Simulation summary

When YZrRe$_{4}$ (P6$_{3}$mc) is calculated with DFT-r2SCAN, the enthalpy of formation is -0.31 eV per atom. When ordered In$_{0.5}$Al$_{0.5}$Se (I4/mcm) is calculated with DFT-HSE06, the calculated direct gap E$_{g}$^dir is 0.32 eV. We ran DFT-HSE06 on VBO$_{4}$ (I4$_{1}$/amd) and found that its calculated electronic band gap is 2.39 eV. We ran vdW-DF-cx on Rb$_{3}$RhIrI$_{9}$ (P-6m2) and found that its enthalpy of formation is -0.74 eV per atom. We ran DFT-r2SCAN on Ag$_{8}$In$_{3}$ (C2/m) and found that its shear modulus G is 21 GPa and its tensile modulus is 59 GPa. When MoSnSb (P4/mbm) is calculated with DFT-r2SCAN, the bulk modulus is 128 GPa. When Ti$_{3}$Au$_{2}$C$_{2}$ (P-3m1) is calculated with DFT-r2SCAN, the mass density is 9.91 g/cm³, the formation energy ΔE$_{cp}$ relative to the most competing phases is 39 meV/atom, the cohesive energy per atom is 5.89 eV per atom and the Fermi-level density of states is 0.37 per eV per atom. We ran DFT-r2SCAN on GaSbO4 (I41md) and found that its net magnetization is 0.00 μB/atom.